DFT results

r2SCAN+rVV10 predicts that a free-standing (111) film of 5 cation layers cut from polar orthorhombic (Pca21) ZrO2 (polar axis c, with 1 × (O replaced by 2 Cl) on each face per 46 Å² cell) (remark: the same calculation in HSE06 missed its lab check; it may have no barrier to the lower form; only metastable; the k-mesh can miss a band edge) has a bulk-referenced ionization potential of the positively polarized surface of 7.28 eV and an ionisation energy from the bulk band edge (polarisation's negative face) of 8.87 eV.
one-shot HSE06 on r2SCAN+rVV10 orbitals and geometries gives a free-standing (101) slab of polar orthorhombic (Pca21) HfO2 with 8 cation layers (polar c axis, bare surfaces) (remark: not checked against measurements; it may have no barrier to the lower form; only metastable; the k-mesh can miss a band edge) an ionization energy at the positive polar face of 4.89 eV, an ionization energy of the negative polar surface of 7.52 eV, an electron affinity E_vac − E_C on the side with positive bound polarization charge of 1.60 eV, a χ (P⁻ surface) of 4.23 eV and a calculated energy band gap (counting any surface states) of 3.29 eV.
HSE06 on r2SCAN+rVV10 geometries gives a free-standing (110) film of 5 cation layers cut from monoclinic (P21/c) Hf0.5Zr0.5O2 (Hf and Zr in alternate planes, bare) (remark: not checked against measurements; the k-mesh can miss a band edge) an ionization potential (IP) at the face with the higher vacuum level of 6.39 eV, a depth of the valence band maximum below the lower of the two surface vacuum levels of 6.30 eV, an electron affinity of the surface with the higher vacuum level of 1.62 eV, an electron affinity relative to the lower of the film's two vacuum levels of 1.53 eV and a calculated energy band gap (counting any surface states) of 4.77 eV.